{"formula": "Ni2Pt3Fe5", "sg": "P4/mmm", "case": "at 10 gigapascals", "xc": "TPSS", "net spin moment [μB/atom]": 1.64}